Calculations on Ga2AlBN4 in #111 (+1.5% shear strain between [100] and [001]) with PET-OMat-S (machine-learned potential) yield an E(ε) − E(0) of 1.189 meV/atom and a shear stress of 2.644 GPa. Calculations on Al3GaP2As2 in Amm2 (-1.6% uniaxial strain along [100]) with r2SCAN yield an E(ε) − E(0) of 2.304 meV/atom and a uniaxial stress σ (positive in tension) of -2.148 GPa. Calculations on Ga3AlPAs3 in #38 (+1.5% biaxial strain in the (001) plane, other dimensions held) with GFN1-xTB (tight binding) yield an E(ε) − E(0) of 3.906 meV/atom and a mean in-plane stress σ_∥ (positive = tensile) of 1.811 GPa. With optB88-vdW, we obtain for CdSiN2 in #122 (+1.2% biaxial strain in the (001) plane) an E(ε) − E(0) of 2.214 meV/atom and a mean in-plane stress σ_∥ (positive = tensile) of 2.389 GPa. With LDA, we obtain for SiC in P-6m2 (-3% uniaxial strain along [0001]) an E(ε) − E(0) of 2.328 meV/atom and a uniaxial stress σ (positive in tension) of -1.213 GPa. Calculations on YAlF6 in Fm-3m (-1.5% biaxial strain in the (001) plane) with r2SCAN yield an E(ε) − E(0) of 6.320 meV/atom and a mean in-plane stress σ_∥ (positive = tensile) of -4.465 GPa. Calculations on w-BN in P63mc (-2.4% uniaxial strain along [11-20]) with PET-MAD-S 1.6 (machine-learned potential) yield an E(ε) − E(0) of 9.989 meV/atom and a uniaxial stress σ (positive in tension) of -23.30 GPa. With r2SCAN, we obtain for InTaO4 in Cmmm (+2% uniaxial strain along [100], other dimensions held) an E(ε) − E(0) of 6.943 meV/atom and a uniaxial stress σ (positive in tension) of 9.292 GPa. With PBEsol, we obtain for Cu2O in Pn-3m (+1.5% biaxial strain in the (111) plane) an E(ε) − E(0) of 0.557 meV/atom and a mean in-plane stress σ_∥ (positive = tensile) of 0.532 GPa. With PBEsol, we obtain for Hg3SeTe2 in #119 (-2.25% uniaxial strain along [100], other dimensions held) an E(ε) − E(0) of 3.553 meV/atom and a uniaxial stress σ (positive in tension) of -1.593 GPa. With Tersoff (force field), we obtain for orthorhombic tridymite (SiO2) in #20 (+0.5% biaxial strain in the (001) plane) an E(ε) − E(0) of 0.350 meV/atom and a mean in-plane stress σ_∥ (positive = tensile) of 0.718 GPa. With PBEsol, we obtain for InBN2 in P-4m2 (+3% uniaxial strain along [001], other dimensions held) an E(ε) − E(0) of 11.13 meV/atom and a uniaxial stress σ (positive in tension) of 12.36 GPa. With SevenNet-l3i5 (machine-learned potential), we obtain for CaNi4O8 in #166 (+1% biaxial strain in the (0001) plane) an E(ε) − E(0) of 1.579 meV/atom and a mean in-plane stress σ_∥ (positive = tensile) of 2.066 GPa. With PET-OMAD-S (machine-learned potential), we obtain for VCoGe in P63/mmc (-1.6% biaxial strain in the (0001) plane) an E(ε) − E(0) of 8.482 meV/atom and a mean in-plane stress σ_∥ (positive = tensile) of -6.997 GPa. With PET-OMAD-S (machine-learned potential), we obtain for Ge6SiC in P3m1 (+1.5% biaxial strain in the (0001) plane, other dimensions held) an E(ε) − E(0) of 4.879 meV/atom and a mean in-plane stress σ_∥ (positive = tensile) of 2.576 GPa. With r2SCAN+rVV10, we obtain for gamma-TeO2 (-3.6% uniaxial strain along [100]) an E(ε) − E(0) of 4.074 meV/atom and a uniaxial stress σ (positive in tension) of -2.407 GPa. Calculations on hcp Al in #194 (-1.6% uniaxial strain along [0001]) with SevenNet-0 (machine-learned potential) yield an E(ε) − E(0) of 0.682 meV/atom and a uniaxial stress σ (positive in tension) of -0.838 GPa. Calculations on TiSi4C5 in I-4 (+2.4% biaxial strain in the (001) plane) with PET-MAD-S 1.6 (machine-learned potential) yield an E(ε) − E(0) of 12.24 meV/atom and a mean in-plane stress σ_∥ (positive = tensile) of 7.418 GPa. Calculations on Li7TaO6 in R3 (-2.25% biaxial strain in the (11-20) plane, other dimensions held) with r2SCAN yield an E(ε) − E(0) of 7.619 meV/atom and a mean in-plane stress σ_∥ (positive = tensile) of -6.227 GPa. With PET-OMAD-S+D3(BJ) (machine-learned potential), we obtain for beta-Al2TiO5 in #63 (-2% uniaxial strain along [001]) an E(ε) − E(0) of 3.364 meV/atom and a uniaxial stress σ (positive in tension) of -5.506 GPa. Calculations on RbTaF6 in #225 (+1% uniaxial strain along [001]) with PET-OMat-S (machine-learned potential) yield an E(ε) − E(0) of 0.270 meV/atom and a uniaxial stress σ (positive in tension) of 0.313 GPa. Calculations on wurtzite BP in P63mc (-1% biaxial strain in the (0001) plane) with r2SCAN yield an E(ε) − E(0) of 3.753 meV/atom and a mean in-plane stress σ_∥ (positive = tensile) of -5.071 GPa. With r2SCAN, we obtain for BeS in #136 (+4.5% biaxial strain in the (001) plane, other dimensions held) an E(ε) − E(0) of 35.57 meV/atom and a mean in-plane stress σ_∥ (positive = tensile) of 7.833 GPa. With SG4, we obtain for Au2CuSn in #160 (-1.5% biaxial strain in the (10-10) plane) (remark: doubtful) an E(ε) − E(0) of 1.162 meV/atom. Calculations on GaAl2P2Sb in #119 (-2.4% uniaxial strain along [001]) with vdW-DF-cx yield an E(ε) − E(0) of 2.982 meV/atom and a uniaxial stress σ (positive in tension) of -1.641 GPa. Calculations on wurtzite CdTe (+2% biaxial strain in the (11-20) plane) with PBEsol yield an E(ε) − E(0) of 5.346 meV/atom and a mean in-plane stress σ_∥ (positive = tensile) of 1.260 GPa. With PBEsol, we obtain for MgZnO2 in #115 (+1% biaxial strain in the (001) plane) an E(ε) − E(0) of 0.631 meV/atom and a mean in-plane stress σ_∥ (positive = tensile) of 0.904 GPa. Calculations on BeCN2 in I-4m2 (+2% uniaxial strain along [001], other dimensions held) with PET-OMat-S (machine-learned potential) yield an E(ε) − E(0) of 5.166 meV/atom and a uniaxial stress σ (positive in tension) of 8.626 GPa. With PET-OMat-S (machine-learned potential), we obtain for Cs2LiInCl6 in #164 (+1.5% uniaxial strain along [1-100]) an E(ε) − E(0) of 0.419 meV/atom and a uniaxial stress σ (positive in tension) of 0.278 GPa. Calculations on RbK2LaCl6 in R3 (+1.5% uniaxial strain along [0001]) with PBEsol yield an E(ε) − E(0) of 0.241 meV/atom and a uniaxial stress σ (positive in tension) of 0.147 GPa. Calculations on stibnite Sb2S3 in #62 (+4.5% biaxial strain in the (001) plane, other dimensions held) with rVV10 yield an E(ε) − E(0) of 22.45 meV/atom and a mean in-plane stress σ_∥ (positive = tensile) of 2.787 GPa. With PBEsol, we obtain for BeCdZn2S4 in #160 (+1.5% biaxial strain in the (0001) plane) an E(ε) − E(0) of 3.571 meV/atom and a mean in-plane stress σ_∥ (positive = tensile) of 1.953 GPa.